Simulation summary

As2HfNi (Pnma, orthorhombic) was studied in DFT (LDA) (remark: doubtful: it includes the strain energy of another functional's geometry), where its E_f equals -0.71 eV/atom.
Within MACE-MPA-0 (machine-learned potential), a neutral Ge monovacancy (V_Ge) (site 1 of 3) in Ge3Sb2SeTe5 (Cm, monoclinic) (33-atom cell, from the pure elements) (remark: doubtful: it includes the strain energy of another functional's geometry) is found to have a defect formation enthalpy ΔHf of 0.33 eV.
A neutral native Sc interstitial (Sc_i) in HfSbSc (P4/nmm, tetragonal) (24-atom cell, from the pure elements) was studied in AM05 (remark: doubtful: it includes the strain energy of another functional's geometry), where its defect formation enthalpy ΔHf equals 2.59 eV.
A neutral Sn monovacancy (V_Sn) (site 1 of 5) in La3ScSn12 (P4/mmm, tetragonal) (32-atom cell) was studied in DFT (r2SCAN), where its average outward displacement of the defect's nearest neighbors equals -0.031 angstrom and its maximum host-atom displacement Δr_max equals 0.171 angstrom.
A sheet of SnH2F2 (P21) (2 layers) was studied in DFT (LDA), where its electron affinity (EA) equals 2.30 eV.
Within DFT (r2SCAN), the (110) surface of NaTaN2 (I-42d) (7.5 Å film) is found to have an E_surf of 2.01 J/m2.
Within WC, FeSi (Pm-3m) is found to have a DOS within ~0.2 eV of EF of 0.341 states/eV per atom and a mean Fermi speed of 1.783 10⁵ m/s.
The (010) surface of B2CaIr2 (Fddd, orthorhombic) (4.6 Å film) was studied in rMS-RPBEl, where its calculated bandgap equals 0.00 eV.
The (010) surface of Sb4Se3Te3 (Immm) (9.1 Å film) was studied in HSEsol, where its calculated bandgap equals 0.00 eV. Measurements on bulk Sb2Se1.5Te1.5 (alloy) find an optical gap of 0.09 eV (optical properties).
Within DFT (LDA), a Si-on-Ga substitution (Si_Ga) (site 1 of 3) in Al3Ga3N7Sc (R3m, rhombohedral) (16.7% Si) is found to have a calculated largest Eg near the Fermi energy of 0.510 eV and a calculated gap between the highest occupied and lowest unoccupied levels of 0.000 eV.
Within hybrid DFT (HSE06), Ge2SeTeZn2 (Pm, monoclinic) is found to have a DOS within ~0.4 eV of EF of 0.308 states/eV per atom and an energy relative to the composition-weighted average of ZnGeTe and ZnGeSe in their P3m1 forms of 4.644 meV/atom.
Within hybrid DFT (HSE06), Ag substituting for Mo in β-MoB2 (R-3m) (1 in 8) is found to have a DOS within ~0.4 eV of EF of 0.232 states/eV per atom.